First-principles data

bixbyite In₂O₃ (Ia-3), N_O-Va_In pair, charge +1, spin 1/2, on the In site with 6 O at a mean 2.19 Å, about C1 symmetry, nucleus: In with 6 O at 2.14 to 2.25 Å, 3.0 Å from the atom with the most spin by PBEsol on HSE06 geometries (remark: this charge is never the stable one) => quadrupole coupling eQVzz/h of ¹¹⁵In 151 MHz, net spin on the atom (in its Voronoi cell) 0.009 electrons
antipolar orthorhombic (Pbca) HfO2 with Gd on 12.5% of the cation sites and compensating vacancies on 3.12% of the O sites, clamped to the polar phase's (111) plane at 0% biaxial strain, in its own lowest orientation, one quasi-random Hf28Gd4O62 cell by r2SCAN+rVV10 => volume per cation site 33.88 Å³, mean in-plane stress (positive if tensile) -0.7 GPa